Relaxed structures from a DFT study of Al on Ti's site at the I2 stacking fault on (0001) in Ti (P63/mmc)

They can include metastable forms and reference structures, such as a clean host or a free molecule. Learned potentials proposed many of the starting structures, and made any amorphous part.

A guest at one site (AlTi119), relaxed in r2SCAN:
120
Lattice="8.8077 -5.0851 0 0 10.1703 0 -1.468 -0.8475 23.2781" pbc="T T T"
Ti 5.881 -3.396 2.274
Ti 1.474 -0.851 2.284
Ti 7.327 -0.854 2.281
Ti 4.404 -0.834 2.281
Ti -0.001 1.702 2.284
Ti 2.926 1.689 2.273
Ti 5.883 1.687 2.28
Ti 1.479 4.231 2.281
Ti 7.333 4.234 2.285
Ti 4.403 4.251 2.28
Ti -0.001 6.791 2.274
Ti 2.924 6.773 2.281
Ti 4.395 -2.539 4.577
Ti 7.34 -2.544 4.604
Ti -0.001 -0.001 4.612
Ti 2.934 0 4.605
Ti 5.871 0 4.614
Ti 1.467 2.541 4.605
Ti 4.411 2.547 4.576
Ti 7.339 2.543 4.604
Ti -0.001 5.076 4.577
Ti 2.935 5.085 4.614
Ti 5.872 5.085 4.604
Ti 1.467 7.628 4.604
Ti 5.824 -3.364 6.894
Ti 4.388 -0.858 6.927
Ti 7.354 -0.856 6.927
Ti 1.433 -0.829 6.928
Ti -0.001 1.655 6.928
Ti 2.982 1.722 6.894
Ti 5.869 1.712 6.927
Ti 1.451 4.229 6.927
Ti 4.417 4.227 6.927
Ti 7.371 4.256 6.928
Ti -0.001 6.726 6.894
Ti 2.936 6.797 6.927
Ti 7.341 -2.561 9.254
Ti 4.401 -2.542 9.275
Al 0 0 9.283
Ti 2.917 0.006 9.253
Ti 5.871 -0.001 9.257
Ti 1.464 2.523 9.253
Ti 4.405 2.543 9.275
Ti 7.354 2.555 9.254
Ti -0.001 5.083 9.275
Ti 2.935 5.085 9.257
Ti 5.89 5.091 9.254
Ti 1.453 7.638 9.254
Ti 7.345 -4.24 11.613
Ti 2.976 -1.717 11.649
Ti 5.895 -1.7 11.605
Ti 1.467 0.847 11.611
Ti 4.389 0.833 11.605
Ti 7.336 0.87 11.606
Ti 0.001 3.435 11.649
Ti 2.915 3.384 11.605
Ti 5.835 3.369 11.649
Ti 4.421 5.918 11.606
Ti 1.476 5.955 11.605
Ti 0.001 8.48 11.613
Ti 5.882 -3.394 13.932
Ti 1.466 -0.844 13.935
Ti 0.002 1.691 13.935
Ti 2.928 1.69 13.933
Ti 7.344 4.24 13.937
Ti 0.001 6.791 13.932
Ti 4.413 -0.849 13.954
Ti 7.339 -0.84 13.956
Ti 5.867 1.69 13.954
Ti 1.471 4.246 13.954
Ti 4.397 4.236 13.954
Ti 2.942 6.776 13.956
Ti 7.342 -4.236 16.277
Ti 2.934 -1.69 16.288
Ti 5.869 -1.698 16.279
Ti 1.466 0.846 16.276
Ti 4.406 0.848 16.279
Ti 7.342 0.851 16.279
Ti 0.003 3.386 16.288
Ti 2.938 3.391 16.279
Ti 5.873 3.391 16.289
Ti 1.465 5.932 16.279
Ti 4.408 5.933 16.279
Ti 0.003 8.476 16.277
Ti 5.873 -3.39 18.593
Ti 1.468 -0.847 18.598
Ti 4.404 -0.848 18.597
Ti 7.34 -0.848 18.59
Ti 0.001 1.694 18.598
Ti 2.935 1.695 18.587
Ti 5.872 1.695 18.596
Ti 1.468 4.238 18.597
Ti 4.404 4.238 18.596
Ti 7.34 4.238 18.593
Ti 0 6.781 18.593
Ti 2.936 6.781 18.59
Ti 7.339 -4.243 20.918
Ti 2.937 -1.701 20.92
Ti 5.877 -1.692 20.918
Ti 4.399 0.85 20.918
Ti 7.34 0.842 20.916
Ti 1.473 0.851 20.916
Ti -0.005 3.394 20.92
Ti 2.935 3.385 20.918
Ti 5.876 3.393 20.922
Ti 1.473 5.935 20.918
Ti 4.399 5.935 20.916
Ti -0.005 8.478 20.918
Ti 5.872 -3.391 23.231
Ti 1.467 -0.848 23.233
Ti 4.404 -0.848 23.235
Ti 7.339 -0.847 23.242
Ti -0.001 1.695 23.233
Ti 2.936 1.695 23.241
Ti 5.872 1.695 23.232
Ti 1.468 4.238 23.235
Ti 4.404 4.237 23.232
Ti 7.34 4.238 23.244
Ti 0 6.78 23.231
Ti 2.936 6.78 23.242

A guest at one site (AlTi119), relaxed in r2SCAN:
120
Lattice="8.8077 -5.0851 0 0 10.1703 0 -1.468 -0.8475 23.2781" pbc="T T T"
Ti 5.872 -3.39 2.29
Ti 7.346 -0.851 2.271
Ti 1.473 -0.842 2.286
Ti 4.398 -0.842 2.285
Ti 0.008 1.697 2.286
Ti 2.935 1.695 2.304
Ti 5.865 1.697 2.285
Ti 1.47 4.229 2.285
Ti 4.402 4.231 2.285
Ti 7.333 4.234 2.27
Ti 0 6.781 2.29
Ti 2.936 6.787 2.271
Ti 4.4 -2.528 4.59
Ti 7.354 -2.548 4.591
Ti -0.041 -0.024 4.576
Ti 2.935 0.03 4.614
Ti 5.911 -0.024 4.577
Ti 1.493 2.527 4.614
Ti 4.377 2.527 4.614
Ti 7.324 2.537 4.591
Ti 0.011 5.075 4.59
Ti 2.935 5.131 4.577
Ti 5.859 5.075 4.591
Ti 1.47 7.643 4.591
Ti 5.871 -3.39 6.923
Ti 7.373 -0.867 6.933
Ti 1.438 -0.819 6.917
Ti 4.431 -0.82 6.917
Ti 0.01 1.655 6.917
Al 2.935 1.694 6.941
Ti 5.86 1.655 6.917
Ti 1.505 4.248 6.917
Ti 4.363 4.247 6.917
Ti 7.305 4.218 6.932
Ti -0.001 6.779 6.923
Ti 2.935 6.819 6.933
Ti 2.935 0.007 9.246
Ti 1.473 2.538 9.246
Ti 4.397 2.539 9.246
Ti 7.351 -2.565 9.267
Ti 4.416 -2.521 9.268
Ti -0.046 -0.027 9.283
Ti 5.915 -0.027 9.283
Ti 7.326 2.52 9.267
Ti 0.024 5.085 9.268
Ti 2.935 5.136 9.283
Ti 5.845 5.084 9.267
Ti 1.455 7.649 9.267
Ti 7.333 -4.238 11.623
Ti 2.937 -1.682 11.591
Ti 5.878 -1.699 11.624
Ti 1.47 0.848 11.591
Ti 4.402 0.849 11.59
Ti 7.347 0.846 11.623
Ti 0.012 3.384 11.591
Ti 2.936 3.388 11.59
Ti 5.862 3.384 11.591
Ti 1.467 5.94 11.624
Ti 4.406 5.94 11.623
Ti -0.004 8.47 11.623
Ti 1.47 -0.846 13.945
Ti 4.403 -0.844 13.945
Ti 0.002 1.696 13.945
Ti 2.937 1.696 13.934
Ti 5.87 1.695 13.945
Ti 1.47 4.235 13.945
Ti 4.403 4.236 13.945
Ti 5.873 -3.391 13.962
Ti 7.348 -0.85 13.953
Ti 7.335 4.235 13.952
Ti 0 6.781 13.962
Ti 2.938 6.789 13.953
Ti 7.343 -4.237 16.282
Ti 2.936 -1.694 16.278
Ti 5.872 -1.693 16.281
Ti 1.47 0.849 16.276
Ti 4.403 0.849 16.277
Ti 7.338 0.848 16.283
Ti 0.001 3.39 16.278
Ti 2.937 3.389 16.277
Ti 5.872 3.39 16.276
Ti 1.47 5.931 16.281
Ti 4.403 5.931 16.283
Ti 0.002 8.478 16.282
Ti 5.872 -3.388 18.597
Ti 1.469 -0.844 18.594
Ti 4.406 -0.847 18.593
Ti 7.339 -0.849 18.596
Ti 0.003 1.694 18.594
Ti 2.935 1.694 18.594
Ti 5.871 1.697 18.594
Ti 1.469 4.239 18.593
Ti 4.405 4.236 18.594
Ti 7.338 4.237 18.595
Ti 0.002 6.78 18.597
Ti 2.934 6.78 18.596
Ti 7.341 -4.237 20.917
Ti 2.935 -1.695 20.917
Ti 5.871 -1.695 20.921
Ti 1.469 0.848 20.921
Ti 4.403 0.849 20.917
Ti 7.34 0.848 20.919
Ti 0 3.389 20.917
Ti 2.937 3.389 20.917
Ti 5.873 3.391 20.92
Ti 1.468 5.932 20.921
Ti 4.404 5.932 20.919
Ti 0.001 8.476 20.917
Ti 2.941 -3.387 23.235
Ti 5.872 -3.397 23.235
Ti -1.463 -0.845 23.233
Ti 1.468 -0.849 23.24
Ti 4.399 -0.845 23.233
Ti -0.001 1.696 23.24
Ti 2.938 1.696 23.241
Ti 5.872 1.689 23.235
Ti -1.462 4.241 23.235
Ti 1.468 4.232 23.233
Ti 4.398 4.241 23.235
Ti -0.005 6.784 23.235

A guest at one site (AlTi119), relaxed in r2SCAN:
120
Lattice="8.8077 -5.0851 0 0 10.1703 0 -1.468 -0.8475 23.2781" pbc="T T T"
Ti 5.838 -3.37 2.262
Ti 7.34 -0.87 2.281
Ti 1.444 -0.834 2.291
Ti 4.385 -0.837 2.282
Ti 0 1.667 2.291
Ti 2.97 1.715 2.262
Ti 5.891 1.707 2.282
Ti 1.467 4.216 2.282
Ti 4.423 4.248 2.282
Ti 7.363 4.251 2.291
Ti 0 6.741 2.262
Ti 2.917 6.792 2.281
Ti 7.326 -2.58 4.594
Ti 4.381 -2.531 4.592
Al 0 0 4.602
Ti 2.909 0.03 4.595
Ti 5.871 -0.001 4.592
Ti 1.481 2.504 4.595
Ti 4.425 2.555 4.592
Ti 7.379 2.55 4.594
Ti -0.001 5.06 4.592
Ti 2.935 5.085 4.592
Ti 5.898 5.115 4.594
Ti 1.429 7.634 4.594
Ti 5.834 -3.369 6.942
Ti 7.341 -0.867 6.924
Ti 1.443 -0.834 6.914
Ti 4.385 -0.841 6.924
Ti -0.001 1.667 6.914
Ti 2.973 1.717 6.942
Ti 5.886 1.706 6.924
Ti 1.464 4.218 6.924
Ti 4.421 4.244 6.924
Ti 7.363 4.251 6.914
Ti -0.001 6.736 6.942
Ti 2.92 6.792 6.924
Ti -0.001 0 9.245
Ti 5.87 -0.001 9.246
Ti 2.934 5.084 9.246
Ti 4.398 -2.541 9.269
Ti 7.342 -2.546 9.261
Ti 2.93 -0.002 9.261
Ti 1.464 2.539 9.261
Ti 4.407 2.544 9.27
Ti 7.34 2.546 9.261
Ti -0.002 5.08 9.269
Ti 5.875 5.084 9.261
Ti 1.466 7.632 9.261
Ti 7.339 -4.237 11.611
Ti 2.934 -1.692 11.616
Ti 5.871 -1.692 11.607
Ti 1.469 0.848 11.611
Ti 4.408 0.848 11.608
Ti 7.339 0.845 11.607
Ti 0.002 3.387 11.616
Ti 2.938 3.393 11.608
Ti 5.876 3.392 11.617
Ti 1.47 5.931 11.607
Ti 4.401 5.933 11.607
Ti 0 8.474 11.611
Ti 5.872 -3.389 13.947
Ti 1.468 -0.846 13.95
Ti 4.406 -0.847 13.949
Ti 7.339 -0.847 13.948
Ti 0.001 1.695 13.95
Ti 2.937 1.696 13.946
Ti 5.873 1.694 13.949
Ti 1.47 4.239 13.949
Ti 4.404 4.239 13.949
Ti 7.341 4.239 13.949
Ti 0.001 6.78 13.947
Ti 2.936 6.779 13.948
Ti 7.34 -4.239 16.282
Ti 2.937 -1.696 16.282
Ti 5.874 -1.694 16.28
Ti 1.47 0.849 16.281
Ti 4.403 0.848 16.28
Ti 7.34 0.847 16.279
Ti 0 3.392 16.282
Ti 2.936 3.389 16.28
Ti 5.873 3.391 16.283
Ti 1.47 5.934 16.28
Ti 4.404 5.933 16.279
Ti -0.001 8.476 16.282
Ti 5.872 -3.39 18.594
Ti 1.469 -0.847 18.594
Ti 4.404 -0.847 18.595
Ti 7.34 -0.847 18.596
Ti 0 1.696 18.594
Ti 2.936 1.695 18.596
Ti 5.871 1.695 18.594
Ti 1.469 4.238 18.595
Ti 4.403 4.237 18.594
Ti 7.34 4.238 18.598
Ti 0 6.78 18.594
Ti 2.936 6.78 18.596
Ti 7.34 -4.236 20.922
Ti 2.937 -1.69 20.919
Ti 5.868 -1.697 20.919
Ti 1.465 0.846 20.916
Ti 4.407 0.844 20.919
Ti 7.34 0.852 20.915
Ti 0.005 3.389 20.919
Ti 2.935 3.395 20.919
Ti 5.87 3.389 20.923
Ti 1.465 5.93 20.919
Ti 4.407 5.93 20.915
Ti 0.002 8.475 20.922
Ti 5.876 -3.395 23.237
Ti 7.34 -0.855 23.229
Ti 1.462 -0.848 23.239
Ti 4.404 -0.848 23.246
Ti -0.004 1.69 23.239
Ti 2.943 1.699 23.23
Ti 5.874 1.701 23.238
Ti 1.468 4.238 23.246
Ti 4.41 4.237 23.238
Ti -0.002 6.787 23.237
Ti 2.929 6.784 23.229
Ti -1.468 -0.847 23.258

A guest at one site (AlTi119), relaxed in r2SCAN:
120
Lattice="8.8077 -5.0851 0 0 10.1703 0 -1.468 -0.8475 23.2781" pbc="T T T"
Ti 5.87 -3.39 2.28
Ti 7.36 -0.859 2.28
Ti 1.456 -0.809 2.28
Ti 4.416 -0.81 2.28
Ti 0.027 1.665 2.28
Al 2.935 1.695 2.277
Ti 5.843 1.666 2.28
Ti 1.506 4.229 2.28
Ti 4.364 4.227 2.28
Ti 7.32 4.226 2.279
Ti -0.001 6.779 2.28
Ti 2.936 6.803 2.28
Ti 7.357 -2.553 4.592
Ti 4.401 -2.522 4.593
Ti -0.035 -0.02 4.612
Ti 2.935 0.027 4.581
Ti 5.905 -0.02 4.612
Ti 1.491 2.528 4.581
Ti 4.379 2.528 4.581
Ti 7.32 2.533 4.592
Ti 0.017 5.073 4.593
Ti 2.935 5.124 4.612
Ti 5.853 5.073 4.592
Ti 1.468 7.648 4.592
Ti 5.871 -3.391 6.913
Ti 7.345 -0.852 6.929
Ti 1.472 -0.843 6.922
Ti 4.399 -0.843 6.923
Ti 0.005 1.696 6.922
Ti 2.934 1.694 6.901
Ti 5.865 1.696 6.922
Ti 1.47 4.231 6.923
Ti 4.401 4.231 6.922
Ti 7.333 4.234 6.929
Ti -0.001 6.78 6.913
Ti 2.935 6.786 6.929
Ti 4.406 -2.546 9.262
Ti 7.335 -2.544 9.262
Ti 0 0 9.267
Ti 2.936 -0.002 9.259
Ti 5.872 0 9.267
Ti 1.466 2.543 9.259
Ti 4.403 2.542 9.258
Ti 7.343 2.541 9.262
Ti -0.002 5.088 9.262
Ti 2.936 5.085 9.267
Ti 5.872 5.089 9.262
Ti 1.464 7.625 9.262
Ti 7.341 -4.237 11.611
Ti 2.936 -1.694 11.61
Ti 5.873 -1.695 11.61
Ti 1.469 0.848 11.61
Ti 4.405 0.848 11.612
Ti 7.341 0.849 11.612
Ti 0.001 3.39 11.61
Ti 2.937 3.391 11.612
Ti 5.872 3.39 11.609
Ti 1.468 5.933 11.61
Ti 4.406 5.933 11.612
Ti 0.001 8.476 11.611
Ti 4.406 -0.848 13.948
Ti 7.339 -0.848 13.95
Ti 5.873 1.698 13.949
Ti 1.468 4.24 13.948
Ti 4.407 4.237 13.949
Ti 7.339 4.237 13.949
Ti 2.935 6.78 13.95
Ti 5.873 -3.387 13.951
Ti 1.469 -0.845 13.95
Ti 0.003 1.695 13.95
Ti 2.935 1.695 13.95
Ti 0.003 6.78 13.951
Ti 7.341 -4.237 16.28
Ti 2.936 -1.695 16.28
Ti 5.873 -1.694 16.284
Ti 1.469 0.848 16.285
Ti 4.405 0.849 16.28
Ti 7.341 0.848 16.281
Ti 0 3.39 16.28
Ti 2.937 3.39 16.28
Ti 5.873 3.391 16.283
Ti 1.469 5.933 16.284
Ti 4.405 5.933 16.281
Ti 0.001 8.476 16.28
Ti 5.871 -3.395 18.596
Ti 1.468 -0.851 18.599
Ti 4.4 -0.845 18.592
Ti 7.344 -0.844 18.596
Ti -0.002 1.697 18.599
Ti 2.939 1.697 18.6
Ti 5.873 1.69 18.596
Ti 1.468 4.233 18.592
Ti 4.4 4.241 18.596
Ti 7.344 4.24 18.593
Ti -0.005 6.782 18.596
Ti 2.942 6.782 18.596
Ti 7.346 -4.236 20.922
Ti 2.932 -1.69 20.922
Ti 5.879 -1.699 20.912
Ti 1.467 0.847 20.938
Ti 4.398 0.849 20.922
Ti 7.34 0.848 20.932
Ti 0.002 3.384 20.922
Ti 2.934 3.385 20.922
Ti 5.864 3.386 20.912
Ti 1.468 5.941 20.912
Ti 4.404 5.932 20.932
Ti 0.004 8.48 20.922
Ti 2.934 -3.368 23.236
Ti 5.891 -3.4 23.237
Ti 4.438 -0.868 23.217
Ti 1.467 -0.819 23.246
Ti 0.024 1.68 23.246
Ti 2.911 1.681 23.245
Ti 5.852 1.685 23.237
Ti -1.45 4.225 23.236
Ti 4.385 4.225 23.237
Ti 7.305 4.217 23.216
Ti 1.468 4.277 23.217
Ti 0.001 6.802 23.237

A guest at one site (AlTi119), relaxed in r2SCAN:
120
Lattice="8.8077 -5.0851 0 0 10.1703 0 -1.468 -0.8475 23.2781" pbc="T T T"
Ti 5.838 -3.37 2.297
Ti 7.342 -0.869 2.278
Ti 1.444 -0.834 2.269
Ti 4.384 -0.839 2.277
Ti 0 1.668 2.269
Ti 2.97 1.715 2.298
Ti 5.89 1.707 2.277
Ti 1.466 4.216 2.277
Ti 4.423 4.247 2.277
Ti 7.363 4.251 2.269
Ti 0 6.741 2.297
Ti 2.919 6.792 2.278
Ti 4.396 -2.538 4.599
Ti 7.342 -2.547 4.59
Ti 0 0 4.572
Ti 2.93 -0.001 4.589
Ti 5.871 0 4.581
Ti 1.464 2.538 4.589
Ti 4.411 2.547 4.599
Ti 7.341 2.546 4.589
Ti -0.001 5.076 4.599
Ti 2.935 5.084 4.581
Ti 5.875 5.084 4.589
Ti 1.465 7.632 4.59
Ti 5.874 -3.393 6.928
Ti 1.47 -0.85 6.921
Ti 4.405 -0.843 6.925
Ti 7.334 -0.849 6.925
Ti -0.001 1.698 6.921
Ti 2.931 1.692 6.927
Ti 5.874 1.69 6.925
Ti 1.472 4.236 6.925
Ti 4.401 4.242 6.925
Ti 7.336 4.235 6.92
Ti -0.001 6.784 6.928
Ti 2.932 6.775 6.925
Ti 4.404 -2.544 9.261
Ti 7.339 -2.543 9.263
Ti -0.001 -0.001 9.258
Ti 2.935 -0.001 9.263
Ti 5.871 -0.001 9.263
Ti 1.467 2.542 9.263
Ti 4.4 2.54 9.261
Ti 7.338 2.542 9.263
Ti -0.001 5.086 9.261
Ti 2.935 5.085 9.263
Ti 5.87 5.084 9.263
Ti 1.468 7.627 9.263
Ti 7.341 -4.239 11.611
Ti 2.938 -1.696 11.612
Ti 5.873 -1.694 11.612
Ti 1.468 0.847 11.609
Ti 4.404 0.848 11.612
Ti 7.341 0.847 11.611
Ti 0 3.392 11.612
Ti 2.937 3.389 11.612
Ti 5.872 3.39 11.614
Ti 1.469 5.933 11.612
Ti 4.404 5.934 11.611
Ti 0 8.477 11.611
Ti 5.873 -3.39 13.949
Ti 1.469 -0.847 13.949
Ti 0.001 1.695 13.949
Ti 5.872 1.695 13.95
Ti 4.404 4.238 13.95
Ti 0.001 6.781 13.949
Ti 4.405 -0.847 13.951
Ti 7.341 -0.846 13.951
Ti 2.936 1.695 13.951
Ti 1.469 4.238 13.951
Ti 7.34 4.238 13.95
Ti 2.937 6.78 13.951
Ti 7.341 -4.236 16.285
Ti 2.937 -1.69 16.282
Ti 5.868 -1.696 16.282
Ti 1.466 0.846 16.279
Ti 4.408 0.845 16.282
Ti 7.34 0.851 16.278
Ti 0.005 3.389 16.282
Ti 2.935 3.395 16.282
Ti 5.871 3.39 16.286
Ti 1.465 5.93 16.282
Ti 4.407 5.931 16.278
Ti 0.002 8.475 16.285
Ti 5.877 -3.395 18.598
Ti 7.34 -0.855 18.589
Ti 1.462 -0.849 18.599
Ti 4.404 -0.848 18.608
Ti -0.004 1.69 18.599
Ti 2.943 1.699 18.589
Ti 5.874 1.701 18.599
Ti 1.468 4.238 18.608
Ti 4.41 4.237 18.599
Ti 7.341 4.238 18.616
Ti -0.002 6.787 18.598
Ti 2.93 6.784 18.589
Ti 7.34 -4.267 20.93
Ti 2.916 -1.686 20.921
Ti 5.874 -1.717 20.92
Ti 7.34 0.809 20.9
Ti 1.502 0.867 20.9
Ti 4.422 0.86 20.92
Ti -0.002 3.369 20.921
Ti 2.956 3.4 20.92
Ti 5.897 3.405 20.93
Ti 1.45 5.945 20.92
Ti 4.37 5.952 20.9
Ti -0.025 8.49 20.93
Ti 5.861 -3.429 23.234
Ti 7.339 -0.869 23.234
Ti 1.439 -0.818 23.234
Ti 4.404 -0.848 23.234
Ti 0.011 1.655 23.234
Ti 2.955 1.706 23.234
Ti 5.912 1.706 23.234
Ti 1.468 4.238 23.234
Al 7.34 4.238 23.239
Ti 4.433 4.267 23.234
Ti -0.039 6.79 23.234
Ti 2.917 6.791 23.234
